{"formula": "zinc-blende BP", "sg": "F-43m", "case": "interstitial N, charge +1, no free-carrier scattering, 1e20 defects/cm³", "xc": "r²SCAN + T-matrix and Boltzmann transport", "remark": "this method missed its lab check on dopants that give free carriers", "mean phonon-defect scattering rate τ⁻¹ at a frequency of 1.5 THz [ns⁻¹]": 0.13, "mean phonon-defect scattering rate τ⁻¹ at a frequency of 2 THz [ns⁻¹]": 0.44, "mean phonon-defect scattering rate τ⁻¹ at a frequency of 3 THz [ns⁻¹]": 2.9, "mean phonon-defect scattering rate τ⁻¹ at a frequency of 4 THz [ns⁻¹]": 15, "mean phonon-defect scattering rate τ⁻¹ at a frequency of 6 THz [ns⁻¹]": 170, "mean phonon-defect scattering rate τ⁻¹ at a frequency of 8 THz [ns⁻¹]": 110}
{"formula": "monoclinic Ga2O3", "case": "germanium at the gallium position, tetrahedral Ga site, charge +1, no free-carrier scattering, 1e20 defects/cm³", "xc": "PBEsol (partly with r²SCAN force constants) + T-matrix and Boltzmann transport", "remark": "the same calculation in r2SCAN missed its lab check on dopants that give free carriers; the defect's scattering is probably a little low", "mean phonon-defect scattering rate τ⁻¹ at a frequency of 1.5 THz [ns⁻¹]": 0.19, "mean phonon-defect scattering rate τ⁻¹ at a frequency of 2 THz [ns⁻¹]": 1.2, "mean phonon-defect scattering rate τ⁻¹ at a frequency of 3 THz [ns⁻¹]": 5.1, "mean phonon-defect scattering rate τ⁻¹ at a frequency of 4 THz [ns⁻¹]": 15, "mean phonon-defect scattering rate τ⁻¹ at a frequency of 6 THz [ns⁻¹]": 20}
{"formula": "BN", "sg": "F-43m", "case": "P on B's site, charge +2, no free-carrier scattering, 1e20 defects/cm³", "xc": "HSE06 (partly with r²SCAN force constants) + T-matrix and Boltzmann transport", "remark": "the same calculation in r2SCAN missed its lab check on dopants that give free carriers; the defect's scattering is probably a little low", "mean phonon-defect scattering rate τ⁻¹ at a frequency of 3 THz [ns⁻¹]": 0.068, "mean phonon-defect scattering rate τ⁻¹ at a frequency of 4 THz [ns⁻¹]": 0.23, "mean phonon-defect scattering rate τ⁻¹ at a frequency of 6 THz [ns⁻¹]": 1.5, "mean phonon-defect scattering rate τ⁻¹ at a frequency of 8 THz [ns⁻¹]": 6.4, "mean phonon-defect scattering rate τ⁻¹ at a frequency of 12 THz [ns⁻¹]": 96, "mean phonon-defect scattering rate τ⁻¹ at a frequency of 16 THz [ns⁻¹]": 91}
{"formula": "cubic BAs", "sg": "F-43m", "case": "interstitial Fe, neutral, 2 unpaired electrons, 1e20 defects/cm³", "xc": "PBEsol (partly with r²SCAN force constants) + T-matrix and Boltzmann transport", "remark": "the same calculation in r2SCAN missed its lab check; leaves out scattering by the defect's spin or reorientation; from a small supercell, whose images affect the defect strongly", "mean phonon-defect scattering rate τ⁻¹ at a frequency of 1.5 THz [ns⁻¹]": 0.27, "mean phonon-defect scattering rate τ⁻¹ at a frequency of 2 THz [ns⁻¹]": 0.97, "mean phonon-defect scattering rate τ⁻¹ at a frequency of 3 THz [ns⁻¹]": 8.0, "mean phonon-defect scattering rate τ⁻¹ at a frequency of 4 THz [ns⁻¹]": 57, "mean phonon-defect scattering rate τ⁻¹ at a frequency of 6 THz [ns⁻¹]": 95, "mean phonon-defect scattering rate τ⁻¹ at a frequency of 8 THz [ns⁻¹]": 44}
{"formula": "wurtzite OZn", "sg": "P6_3mc", "case": "carbon at the zinc position, charge +2, C relaxed off the site, no free-carrier scattering, 1e20 defects/cm³", "xc": "r²SCAN + T-matrix and Boltzmann transport", "remark": "this method missed its lab check on dopants that give free carriers; the defect's scattering is probably a little low; rough, as an atom is too loosely held to be harmonic", "mean phonon-defect scattering rate τ⁻¹ at a frequency of 1.5 THz [ns⁻¹]": 140, "mean phonon-defect scattering rate τ⁻¹ at a frequency of 2 THz [ns⁻¹]": 120, "mean phonon-defect scattering rate τ⁻¹ at a frequency of 3 THz [ns⁻¹]": 120, "mean phonon-defect scattering rate τ⁻¹ at a frequency of 4 THz [ns⁻¹]": 120}
{"formula": "4H-CSi", "case": "zinc at the carbon position, 4H polytype, hexagonal (h) C site, charge -1, 1 unpaired electron, no free-carrier scattering, 1e20 defects/cm³", "xc": "r²SCAN + T-matrix and Boltzmann transport", "remark": "this method missed its lab check on dopants that give free carriers; the defect's scattering is probably a little low; leaves out scattering by the defect's spin or reorientation; rough, as its electronic state depends on the k-points", "mean phonon-defect scattering rate τ⁻¹ at a frequency of 2 THz [ns⁻¹]": 3.6, "mean phonon-defect scattering rate τ⁻¹ at a frequency of 3 THz [ns⁻¹]": 43, "mean phonon-defect scattering rate τ⁻¹ at a frequency of 4 THz [ns⁻¹]": 480, "mean phonon-defect scattering rate τ⁻¹ at a frequency of 6 THz [ns⁻¹]": 220, "mean phonon-defect scattering rate τ⁻¹ at a frequency of 8 THz [ns⁻¹]": 200, "mean phonon-defect scattering rate τ⁻¹ at a frequency of 12 THz [ns⁻¹]": 150}
{"formula": "cubic InP", "sg": "F-43m", "case": "gold at the indium position, neutral, 2 unpaired electrons, 1e20 defects/cm³", "xc": "r²SCAN + T-matrix and Boltzmann transport", "remark": "this method missed its lab check; leaves out scattering by the defect's spin or reorientation; sensitive to a small gap between the defect's levels", "mean phonon-defect scattering rate τ⁻¹ at a frequency of 0.5 THz [ns⁻¹]": 4.5, "mean phonon-defect scattering rate τ⁻¹ at a frequency of 1 THz [ns⁻¹]": 300, "mean phonon-defect scattering rate τ⁻¹ at a frequency of 1.5 THz [ns⁻¹]": 92, "mean phonon-defect scattering rate τ⁻¹ at a frequency of 2 THz [ns⁻¹]": 60, "mean phonon-defect scattering rate τ⁻¹ at a frequency of 3 THz [ns⁻¹]": 38}
{"formula": "periclase (MgO)", "case": "boron at the magnesium position, neutral, 1 unpaired electron, B relaxed off the site, 1e20 defects/cm³", "xc": "PBEsol (partly with r²SCAN force constants) + T-matrix and Boltzmann transport", "remark": "the same calculation in r2SCAN missed its lab check; leaves out scattering by the defect's spin or reorientation", "mean phonon-defect scattering rate τ⁻¹ at a frequency of 2 THz [ns⁻¹]": 0.72, "mean phonon-defect scattering rate τ⁻¹ at a frequency of 3 THz [ns⁻¹]": 3.7, "mean phonon-defect scattering rate τ⁻¹ at a frequency of 4 THz [ns⁻¹]": 13, "mean phonon-defect scattering rate τ⁻¹ at a frequency of 6 THz [ns⁻¹]": 140, "mean phonon-defect scattering rate τ⁻¹ at a frequency of 8 THz [ns⁻¹]": 140, "mean phonon-defect scattering rate τ⁻¹ at a frequency of 12 THz [ns⁻¹]": 200}
{"formula": "rhombohedral GaInO4Zn", "sg": "R3m", "case": "vacant O lattice site, ordered model, (1 Zn + 3 In)-coordinated O site, charge +2, no free-carrier scattering, 1e20 defects/cm³", "xc": "HSE06 (partly with r²SCAN force constants) + T-matrix and Boltzmann transport", "remark": "the same calculation in r2SCAN missed its lab check on dopants that give free carriers; the defect's scattering is probably a little low; the real, disordered material conducts heat much less well; a lower structure may have been missed; this charge state may not be the stable one", "mean phonon-defect scattering rate τ⁻¹ at a frequency of 0.5 THz [ns⁻¹]": 0.030, "mean phonon-defect scattering rate τ⁻¹ at a frequency of 1 THz [ns⁻¹]": 0.51, "mean phonon-defect scattering rate τ⁻¹ at a frequency of 1.5 THz [ns⁻¹]": 3.1, "mean phonon-defect scattering rate τ⁻¹ at a frequency of 2 THz [ns⁻¹]": 11, "mean phonon-defect scattering rate τ⁻¹ at a frequency of 3 THz [ns⁻¹]": 53, "mean phonon-defect scattering rate τ⁻¹ at a frequency of 4 THz [ns⁻¹]": 67}
{"formula": "monoclinic HfO2", "case": "phosphorus at the hafnium position, charge -1, P relaxed off the site, no free-carrier scattering, 1e20 defects/cm³", "xc": "r²SCAN + T-matrix and Boltzmann transport", "remark": "this method missed its lab check on dopants that give free carriers; the defect's scattering is probably a little low; the host's anharmonic force constants fit less well than usual", "mean phonon-defect scattering rate τ⁻¹ at a frequency of 1.5 THz [ns⁻¹]": 3.3, "mean phonon-defect scattering rate τ⁻¹ at a frequency of 2 THz [ns⁻¹]": 11, "mean phonon-defect scattering rate τ⁻¹ at a frequency of 3 THz [ns⁻¹]": 48, "mean phonon-defect scattering rate τ⁻¹ at a frequency of 4 THz [ns⁻¹]": 79, "mean phonon-defect scattering rate τ⁻¹ at a frequency of 6 THz [ns⁻¹]": 91, "mean phonon-defect scattering rate τ⁻¹ at a frequency of 8 THz [ns⁻¹]": 120}
{"formula": "cubic C", "sg": "Fd-3m", "case": "substitutional beryllium dopant, charge -2, no free-carrier scattering, 1e20 defects/cm³", "xc": "HSE06 (partly with r²SCAN force constants) + T-matrix and Boltzmann transport", "remark": "the same calculation in r2SCAN missed its lab check on dopants that give free carriers; from a small supercell, whose images affect the defect strongly", "mean phonon-defect scattering rate τ⁻¹ at a frequency of 4 THz [ns⁻¹]": 0.057, "mean phonon-defect scattering rate τ⁻¹ at a frequency of 6 THz [ns⁻¹]": 0.29, "mean phonon-defect scattering rate τ⁻¹ at a frequency of 8 THz [ns⁻¹]": 0.96, "mean phonon-defect scattering rate τ⁻¹ at a frequency of 12 THz [ns⁻¹]": 6.2, "mean phonon-defect scattering rate τ⁻¹ at a frequency of 16 THz [ns⁻¹]": 43, "mean phonon-defect scattering rate τ⁻¹ at a frequency of 24 THz [ns⁻¹]": 61}
{"formula": "alpha-Al2O3", "case": "germanium at the aluminum position, charge +1, no free-carrier scattering, 1e20 defects/cm³", "xc": "HSE06 (partly with r²SCAN force constants) + T-matrix and Boltzmann transport", "remark": "the same calculation in r2SCAN missed its lab check on dopants that give free carriers; the defect's scattering is probably a little low", "mean phonon-defect scattering rate τ⁻¹ at a frequency of 2 THz [ns⁻¹]": 0.24, "mean phonon-defect scattering rate τ⁻¹ at a frequency of 3 THz [ns⁻¹]": 1.5, "mean phonon-defect scattering rate τ⁻¹ at a frequency of 4 THz [ns⁻¹]": 7.2, "mean phonon-defect scattering rate τ⁻¹ at a frequency of 6 THz [ns⁻¹]": 110, "mean phonon-defect scattering rate τ⁻¹ at a frequency of 8 THz [ns⁻¹]": 88, "mean phonon-defect scattering rate τ⁻¹ at a frequency of 12 THz [ns⁻¹]": 68}
{"formula": "diamond-cubic Ge", "sg": "Fd-3m", "case": "substitutional sulfur dopant, neutral, 1e20 defects/cm³", "xc": "HSE06 (partly with r²SCAN force constants) + T-matrix and Boltzmann transport", "remark": "the same calculation in r2SCAN missed its lab check; rough, as its electronic state depends on the k-points; the force constants are rough", "mean phonon-defect scattering rate τ⁻¹ at a frequency of 0.5 THz [ns⁻¹]": 0.20, "mean phonon-defect scattering rate τ⁻¹ at a frequency of 1 THz [ns⁻¹]": 4.1, "mean phonon-defect scattering rate τ⁻¹ at a frequency of 1.5 THz [ns⁻¹]": 35, "mean phonon-defect scattering rate τ⁻¹ at a frequency of 2 THz [ns⁻¹]": 89, "mean phonon-defect scattering rate τ⁻¹ at a frequency of 3 THz [ns⁻¹]": 38, "mean phonon-defect scattering rate τ⁻¹ at a frequency of 4 THz [ns⁻¹]": 24}
{"formula": "cubic AlP", "case": "fluorine at the phosphorus position, charge +2, F relaxed off the site, no free-carrier scattering, 1e20 defects/cm³", "xc": "PBEsol (partly with r²SCAN force constants) + T-matrix and Boltzmann transport", "remark": "the same calculation in r2SCAN missed its lab check on dopants that give free carriers; the defect's scattering is probably a little low", "mean phonon-defect scattering rate τ⁻¹ at a frequency of 1 THz [ns⁻¹]": 0.56, "mean phonon-defect scattering rate τ⁻¹ at a frequency of 1.5 THz [ns⁻¹]": 3.6, "mean phonon-defect scattering rate τ⁻¹ at a frequency of 2 THz [ns⁻¹]": 16, "mean phonon-defect scattering rate τ⁻¹ at a frequency of 3 THz [ns⁻¹]": 150, "mean phonon-defect scattering rate τ⁻¹ at a frequency of 4 THz [ns⁻¹]": 120, "mean phonon-defect scattering rate τ⁻¹ at a frequency of 6 THz [ns⁻¹]": 150}
{"formula": "zinc blende GaP", "sg": "F-43m", "case": "antimony at the gallium position, neutral, 1e20 defects/cm³", "xc": "r²SCAN + T-matrix and Boltzmann transport", "remark": "this method missed its lab check; its structure depends on the supercell's size", "mean phonon-defect scattering rate τ⁻¹ at a frequency of 0.5 THz [ns⁻¹]": 0.26, "mean phonon-defect scattering rate τ⁻¹ at a frequency of 1 THz [ns⁻¹]": 33, "mean phonon-defect scattering rate τ⁻¹ at a frequency of 1.5 THz [ns⁻¹]": 72, "mean phonon-defect scattering rate τ⁻¹ at a frequency of 2 THz [ns⁻¹]": 160, "mean phonon-defect scattering rate τ⁻¹ at a frequency of 3 THz [ns⁻¹]": 78}
{"formula": "hexagonal GaN", "case": "silicon at the nitrogen position, charge -1, no free-carrier scattering, 1e20 defects/cm³", "xc": "PBEsol (partly with r²SCAN force constants) + T-matrix and Boltzmann transport", "remark": "the same calculation in r2SCAN missed its lab check on dopants that give free carriers; the defect's scattering is probably a little low; the change in the bonds probably reaches beyond the atoms calculated", "mean phonon-defect scattering rate τ⁻¹ at a frequency of 1 THz [ns⁻¹]": 0.12, "mean phonon-defect scattering rate τ⁻¹ at a frequency of 1.5 THz [ns⁻¹]": 0.66, "mean phonon-defect scattering rate τ⁻¹ at a frequency of 2 THz [ns⁻¹]": 2.6, "mean phonon-defect scattering rate τ⁻¹ at a frequency of 3 THz [ns⁻¹]": 36, "mean phonon-defect scattering rate τ⁻¹ at a frequency of 4 THz [ns⁻¹]": 100, "mean phonon-defect scattering rate τ⁻¹ at a frequency of 6 THz [ns⁻¹]": 72}